Crystal & Space group & System & Functional & Remark & Δω$_{harm}$ (²⁴Mg → ²⁶Mg at the defect Mg) [1/cm] & ¹²C→¹³C isotope shift of the harmonic frequency for one C atom 2.06 Å from the defect's Mg [1/cm] \\
\hline
4H-SiC & P63mc & Mg on Si's site next to Mg on Si's site, 4H polytype, charge -1, C1 but nearly Cs symmetry, local vibrational mode: the highest of 3, mostly of atoms other than the defect's Mg, in a phonon gap & DFT-r2SCAN & its lab check passed, but had no case like this; the ground state's spin is unsure; a nearby empty level may soften the modes too much & -1.3 & -17.5 \\